First-principles data

An In atom (bonded to 5 O; to 6 O without the defect; 2.54 Å from the defect) at an O vacancy holding one H (charge +1; as H on metal; the missing O was bonded to 3 In; nearest metals In at 2.1 Å, In at 2.3 Å, In at 2.5 Å, Zn at 3.4 Å and In at 3.5 Å) in amorphous In-Ga-Zn oxide (In:Ga:Zn = 5:1:6) was studied in DFT (r2SCAN) (remark: not checked against measurements; a learned potential made the glass; without the cell's charged background, about 0.2 eV higher per unit of positive charge; with the core hole its sign may differ), where its initial-state ΔBE(In 1s) vs. the In mean in the defect-free film equals 0.08 eV and its initial-state In 1s core-level shift (CLS) from the same atom's binding energy in the pristine structure equals 0.46 eV.
A Pd substitutional on Al (Pd$_\text{Al}$) in YAl$_3$N$_4$ (Cm, No. 8) (ordered-alloy cell, site 2a, N coordination number 4, mean interatomic distance to these N atoms 1.95 Å) was studied in r2SCAN with HSE06 band edges (remark: less sure for a partly filled d or f shell; an unsure finite-size correction; the host's gap may be too narrow), where its E(2+/3+) - E$_{VBM}$ equals 0.55 eV and its E$_{CBM}$ - E(2+/3+) equals 3.17 eV.
Within DFT (r2SCAN), CoAl (Pm$\bar{3}$m, No. 221) (under (123)[$\bar{1}$$\bar{1}$1] shear, all other stress components relaxed) is found to have a d(Co–Co) (most elongated Co–Co bond, shear strain γ = 0%) of 2.820 Å, a d(Co–Co) (most elongated Co–Co bond, shear strain γ = 1.4%) of 2.841 Å, a d(Co–Co) (most elongated Co–Co bond, shear strain γ = 3.5%) of 2.875 Å, a d(Co–Co) (most elongated Co–Co bond, shear strain γ = 7%) of 2.935 Å, a d(Co–Co) (most elongated Co–Co bond, shear strain γ = 10.5%) of 2.998 Å and a d(Co–Co) (most elongated Co–Co bond, shear strain γ = 14%) of 3.063 Å.
an O vacancy near the interface of amorphous Y2O3 on amorphous SiO2 (2.7 Å into the amorphous Y2O3 from interface 1, at a site bonded to 4 Y) was studied in hybrid DFT (HSE06) (remark: one site in one model; the defect moves or rebonds away from this site; a lower structure may be missing; this method missed its lab check; includes rebonding), where its 1D configuration coordinate offset ΔQ, charge states +2/0 equals 18.2 amu^½ Å.
The F–Y complex (F$_\text{O}$–Y$_\text{Zr}$) in ordered Hf$_{0.5}$Zr$_{0.5}$O$_2$ (Pc, No. 7) (polar orthorhombic phase, Hf and Zr in alternate (001) planes, charge -1, spin 1/2, on the O site with 1 Hf and 2 Zr at a mean 2.11 Å, about C1 symmetry, nucleus: O with 2 Hf at 2.14 to 2.18 Å and 2 Zr at 2.14 to 2.18 Å, 2.18 Å from the atom with the most spin) was studied in hybrid DFT (HSE06) (remark: this charge is never the stable one), where its ¹⁷O HFC principal value A$_{ii}$ (lowest in magnitude) equals 3.85 MHz, its oxygen-17 hyperfine interaction tensor eigenvalue with the middle absolute value equals 5.20 MHz, its principal component of A(¹⁷O) with the largest absolute value equals -14.9 MHz and its core contribution to the ¹⁷O Fermi contact term equals 3.66 MHz.
magnesium in place of an tungsten atom in amorphous W$_{36}$Si$_{14}$N$_{50}$ (unweighted average over sites) was studied in RPBE on r2SCAN geometries (remark: not checked against measurements; a learned potential made the glass; the glass settled further at some sites; sites were chosen for an easy hop of the host's atom), where its migration energy for exchange with a neighbouring W vacancy equals 0.78 eV.
Within hybrid DFT (HSE06), an O atom (bonded to 1 O at 1.44 Å, 2 Hf at 2.25 to 2.37 Å and 1 La at 2.47 Å; bonded to the added La; 2.4 Å into the amorphous HfO2 from the interface) at an O vacancy with 2 La in place of 2 Hf beside it (charge +2; 1.5 Å into the amorphous HfO2 from the interface) in a stack of amorphous HfO2 on amorphous In2O3 (remark: one small model of the interface; includes a wider rearrangement of the stack) is found to have an IAO atomic charge of oxygen in the electronic ground state of -0.41 e.
The Si–Ta complex (Si$_\text{Hf}$–Ta$_\text{Hf}$) in monoclinic HfO$_2$ (P2$_1$/c, No. 14) (charge -1, atom: Si with 3 O at 1.75 to 1.81 Å, part of the defect) was studied in DFT (r2SCAN), where its ground-state partial charge on silicon from Bader analysis equals 1.90 e.
The N–N complex (N$_\text{O}$–N$_\text{O}$) in MgO (Fm$\bar{3}$m, No. 225) (charge +2, spin 1, about D2h symmetry, nucleus: O with 6 Mg at 1.91 to 2.17 Å, 3.17 Å from the atom with the most spin, mean of 4 alike) was studied in r2SCAN on HSE06 geometries (remark: in a test radical the isotropic part was over 25% off the all-electron value), where its isotropic hyperfine interaction with the oxygen-17 nucleus equals -1.51 MHz and its A$_{dip}$(¹⁷O) (A∥ = A$_{iso}$ + 2A_dip) equals -0.94 MHz.
Within LAK on r2SCAN geometries, orthorhombic Pmc2₁ MgZnO$_2$ with Ge at 2.6×10²¹ cm⁻³ on 12.5% of Zn sites (ordered alloy host, neutral periodic dopants, undoped r2SCAN lattice kept, Wyckoff site symmetry m, no SOC) (remark: not checked against measurements; the host is distorted throughout the cell; another form is close in energy, and other methods may prefer it; one dopant per cell can't show mixed charge states) is found to have a free-carrier-to-dopant ratio n$_{free}$/N$_{dop}$ (carriers in host bands) of 0.00.
Within HSE06 ΔSCF on r2SCAN+rVV10 geometries, a C atom (in C5H13O2Si; bonded to 3 H and O; one of 2 alike) of the adsorbed product of the step O-H* + Si(nPr)(OMe)3 → O-Si(nPr)(OMe)2* + MeOH on α-cristobalite SiO$_2$(101) surface with 4.9 single silanol groups per nm² (at a coverage of 0.61/nm²) (remark: not checked against measurements; the product may have lower forms) is found to have a core-level C 1s binding-energy shift (relative to C bonded to 3 H and O in gaseous Si(nPr)(OMe)3, a mean over 3 such atoms) of 0.13 eV.
the reaction Ru(chd)(CO)3* → Ru(chd)(CO)2* + CO* on Ru(10-11) (chd: 1,3-cyclohexadiene) was studied in harmonic transition-state theory on optB88-vdW//rev-vdW-DF2 (remark: the same calculation in rev-vdW-DF2 missed its lab check on barriers; no saddle, as the path falls straight to the products), where its log₁₀ of the forward rate constant k$_f$ (s⁻¹) at 200 °C equals 11.6, its log₁₀ of the forward rate constant k$_f$ (s⁻¹) at 300 °C equals 11.9, its log₁₀ of the forward rate constant k$_f$ (s⁻¹) at 400 °C equals 12.0, its log₁₀(k_−1/s⁻¹), reverse step, per site with θ = 1 for each reacting adsorbate, T = 300 °C equals 7.1 and its log10 of the reaction probability per gas-surface collision at 300 °C equals 0.0.